Calculated properties

rVV10 predicts that C24H10F24N10Co2 (space group P-1) has a polycrystalline shear modulus in the Voigt-Reuss-Hill approximation of 4.85 GPa, a VRH Young's modulus of 12.76 GPa and a Poisson's ratio (Hill) of 0.314. PET-MAD-S 1.6 (machine-learned potential) gives Nb2TaV2Al (space group C2/m) (shear strain of +4.5% between the [001] and [010] directions) an E_strained − E_unstrained of 6.630 meV/atom and a shear stress of 2.815 GPa.